| Formula | Case | Theory | Remark | ΔE_ads relative to the clean surface (positive = weaker adsorption) [eV] |
|---|---|---|---|---|
| HCOOH adsorbed on Ru(0001) precovered with 1.3 hfac per nm² | 1.59 nm² cell, hfac: hexafluoroacetylacetonate | r2SCAN+rVV10//rev-vdW-DF2 | the same calculation in rev-vdW-DF2 missed its lab check on clean surfaces; an adsorbed state may be short-lived; the clean surface's cell may differ in width | -0.32 |